Computed values

Within RPBE//r2SCAN+rVV10, the etch step (*O)2Si(OH)2 + HF(g) + NH3(g) → (*O)SiF(OH)2 + *OH + NH3(g) (HF breaking the Si-O back bond, with NH3 as the proton's relay) on amorphous SiO$_2$ (4.1 OH/nm²) (site with one Si atom initially bonded to four O atoms (1.60, 1.63, 1.64, 1.64 Å), 1.45 nm² surface cell) (remark: r2SCAN+rVV10 missed its lab check on barriers; a higher saddle may lie on the way; one patch of a glass that a learned potential made; one site of one small amorphous model; the saddle covers only a later part of the step; the surface is metastable, as it has a lower form) is found to have an activation barrier (from the adsorbed state) of 0.94 eV and a transition-state energy (relative to the separated reactants) of -0.26 eV.
Within RPBE//r2SCAN+rVV10, the reaction NH* → N* + H* (decomposition of an adsorbed fragment; the group's H moves to a surface Ge atom that is bonded to its site) bridging neighbouring atoms of two dimers in one row (Ge and Ge) on otherwise uncovered germanium (001) surface with 2×1 periodicity (A = 2.56 nm² per surface cell) (remark: r2SCAN+rVV10 missed its lab check on barriers; the surface rearranged as it relaxed) is found to have an activation barrier of 2.28 eV and a reverse barrier of 1.26 eV.